Within r2SCAN+rVV10, Rb6ScSe4 (P63mc) is found to have a rubidium 4p occupation number per atom of 6.0, a centre of gravity of the occupied Rb 4p states with respect to the Fermi energy of -13.60 eV, a scandium 3d occupation number per atom of 1.7, a selenium 4p occupation number per atom of 5.2 and a centre of gravity of the occupied Se 4p states with respect to the Fermi energy of -3.78 eV.
Yb2Pd2Cd (P4/mbm) was studied in r2SCAN meta-GGA, where its ytterbium 5d occupation number per atom equals 1.9, its centre of gravity of the occupied Yb 5d states with respect to the Fermi energy equals -2.56 eV, its ytterbium 4f occupation number per atom equals 13.7, its centre of gravity of the occupied Yb 4f states with respect to the Fermi energy equals -0.25 eV, its palladium 4d occupation number per atom equals 9.4 and its centre of gravity of the occupied Pd 4d states with respect to the Fermi energy equals -3.13 eV.
Ti2Fe2Ir2InGa (P-4m2) was studied in r2SCAN meta-GGA, where its gallium 4p occupation number per atom equals 2.6 and its centre of gravity of the occupied Ga 4p states with respect to the Fermi energy equals -3.84 eV.
Sc3Ru2Si4 (C2/m) was studied in r2SCAN meta-GGA, where its scandium 3d occupation number per atom equals 1.9, its centre of gravity of the occupied Sc 3d states with respect to the Fermi energy equals -2.14 eV, its ruthenium 4d occupation number per atom equals 7.6, its centre of gravity of the occupied Ru 4d states with respect to the Fermi energy equals -2.82 eV, its silicon 3p occupation number per atom equals 2.9 and its centre of gravity of the occupied Si 3p states with respect to the Fermi energy equals -3.49 eV.
Ba6Te3SeI2 (C2/m) was studied in r2SCAN+rVV10, where its selenium 4p occupation number per atom equals 5.4, its centre of gravity of the occupied Se 4p states with respect to the Fermi energy equals -3.73 eV, its iodine 5p occupation number per atom equals 5.7 and its centre of gravity of the occupied I 5p states with respect to the Fermi energy equals -5.65 eV.
Within r2SCAN meta-GGA, Sr2Pb7O16 (R-3) is found to have a lead 6s occupation number per atom of 1.0, a lead 6s band centre (filled states only, valence band top at zero) of -6.78 eV, a lead 6p occupation number per atom of 0.9, a lead 6p band centre (filled states only, valence band top at zero) of -3.10 eV, an oxygen 2p occupation number per atom of 4.9 and an oxygen 2p band centre (filled states only, valence band top at zero) of -1.74 eV.
Within r2SCAN+U, MgMn5Ti(PO4)6 (P1) is found to have an oxygen 2p occupation number per atom of 5.1 and an oxygen 2p band centre (filled states only, valence band top at zero) of -4.30 eV.
La2Y3Ga4 (P21/c) was studied in r2SCAN meta-GGA, where its lanthanum 5d occupation number per atom equals 2.0, its centre of gravity of the occupied La 5d states with respect to the Fermi energy equals -1.35 eV, its lanthanum 4f occupation number per atom equals 0.1, its centre of gravity of the occupied La 4f states with respect to the Fermi energy equals -0.78 eV, its yttrium 4d occupation number per atom equals 1.9 and its centre of gravity of the occupied Y 4d states with respect to the Fermi energy equals -1.42 eV.
Mg2Ir2In (Immm) was studied in r2SCAN meta-GGA, where its iridium 5d occupation number per atom equals 8.4, its centre of gravity of the occupied Ir 5d states with respect to the Fermi energy equals -2.26 eV, its indium 5s occupation number per atom equals 1.4, its centre of gravity of the occupied In 5s states with respect to the Fermi energy equals -6.09 eV, its indium 5p occupation number per atom equals 2.5 and its centre of gravity of the occupied In 5p states with respect to the Fermi energy equals -3.43 eV.
La4CoO8 (Cmmm) was studied in r2SCAN+U, where its oxygen 2p occupation number per atom equals 4.8 and its oxygen 2p band centre (filled states only, valence band top at zero) equals -2.13 eV.
Within r2SCAN meta-GGA, ZrCu3Ge2 (C2/m) is found to have a zirconium 4d occupation number per atom of 3.2, a centre of gravity of the occupied Zr 4d states with respect to the Fermi energy of -2.49 eV, a copper 3d occupation number per atom of 9.7, a centre of gravity of the occupied Cu 3d states with respect to the Fermi energy of -3.59 eV, a germanium 4s occupation number per atom of 1.4 and a centre of gravity of the occupied Ge 4s states with respect to the Fermi energy of -9.67 eV.
Within r2SCAN meta-GGA, MgCoSi3 (Cmmm) is found to have a cobalt 3d occupation number per atom of 8.2, a centre of gravity of the occupied Co 3d states with respect to the Fermi energy of -2.24 eV, a silicon 3p occupation number per atom of 3.0 and a centre of gravity of the occupied Si 3p states with respect to the Fermi energy of -4.07 eV.